First-principles data

Within optB88-vdW//rev-vdW-DF2, Ru(PF3)* decomposition to Ru* + PF3* on Ru(0001) in the presence of 5.9 preadsorbed P per nm² (lateral cell area: 1.02 nm²) (remark: the same calculation in rev-vdW-DF2 missed its lab check on clean surfaces' barriers; the surface itself rearranges; the barrier may be too low, as DFT didn't follow the whole path; the clean surface's value is doubtful) is found to have an energy of the transition state less that on the clean surface, both relative to the gas of 0.13 eV.